Simulation summary

Pt3Ir3Hf2 (Pmmm) by r²SCAN -> average net Bader charge per Hf atom 1.94 e, average net Bader charge per Ir atom -0.61 e, average net Bader charge per Pt atom -0.69 e
FeF2 (Pbcn) by r2SCAN+U -> energy separation to the next valence band of the same spin 0.00 eV
6H-perovskite Ir2ZrBa3O9 by r²SCAN -> formation energy per atom -2.45 eV per atom
VInMg2N4 (Pmn21) by r²SCAN -> r2SCAN band gap without spin-orbit coupling 2.67 eV
Sn2Pt5Ba (Immm) by r²SCAN -> volumetric mass density 13.7 g/cm3
SnZn5Sc2 (Cmcm) by r²SCAN -> formation energy per atom -0.37 eV per atom
C12H9ClN2O4 (P-1) by r2SCAN+rVV10 -> ΔE(VB1–VB2) 0.05 eV
Au3Cu2V (P4/mmm) by r²SCAN -> 3d-projected electron count per V site in the occupied bands 3.9, EF-referenced center of mass of the occupied V 3d partial DOS -1.47 eV, 3d-projected electron count per Cu site in the occupied bands 9.8, EF-referenced center of mass of the occupied Cu 3d partial DOS -2.57 eV, 5d-projected electron count per Au site in the occupied bands 9.7, EF-referenced center of mass of the occupied Au 5d partial DOS -5.00 eV
Li2SrNpF8 (C2) by r2SCAN+U -> formation energy per atom -3.79 eV per atom
hexagonal Mn3Ge (P63/mmc) by r²SCAN -> magnetization 0.56 T, P(EF) -27 %; vs experiment: Mn3Ge (D0_22, I4/mmm): saturation magnetisation 0.09 T (298 K)
SnIr3La6 (P21/m) by r²SCAN -> elastic stiffness C46 -2.3 GPa
ordered Rb1.5Li1.5Sb (R-3m) by r2SCAN+rVV10 -> average net Bader charge per Rb atom 0.73 e, average net Bader charge per Li atom 0.85 e, average net Bader charge per Sb atom -2.36 e
Sb2O8STe (P-1) by r²SCAN -> volume per atom 15.4 Å³ per atom
Ga5Pd2Y4 (P2/m) by r²SCAN -> DOS at the Fermi level 0.53 per eV per atom
CuSbTeO6 (P-31c) by r2SCAN+U -> Te–O nearest-neighbor distance 1.95 Å, Sb–O nearest-neighbor distance 2.00 Å, Cu–O nearest-neighbor distance 2.30 Å
InMg7 (I4/mmm) by r²SCAN -> CIE L* 95, a* 0.00, color parameter b* 0.00, C*ab 0.00
Cu2K2RbCl6 (C2/m) by r2SCAN+rVV10 -> magnetization 0.037 T, P(EF) -100 %
PtPdFe4 (F-43m) by r²SCAN -> net spin moment 2.00 Bohr magnetons per atom
V5Cu4Si4 (I4/m) by r²SCAN -> maximum spin moment within an atomic sphere 0.42 Bohr magnetons
C15H9ClN4O (P-1) by r2SCAN+rVV10 -> formation energy per atom 0.03 eV per atom
Y3S2 (R-3c) by HSE -> calculated Eg 0.00 eV
InPS4 (P-42c) by r2SCAN+rVV10 -> conduction-band effective mass 0.90 m₀
HfU3Cs2O12 (R-3m) by r2SCAN+SOC -> spin splitting of the valence band 0.00 meV, spin-splitting coefficient αVB 0.00 eV Å, conduction-band spin splitting 0.00 meV, conduction-band spin-splitting coefficient α 0.00 eV Å
Al3CuY (Pnma) by r²SCAN -> (ρλ)_max (worst transport axis) 42.4 ×10⁻¹⁶ Ω m²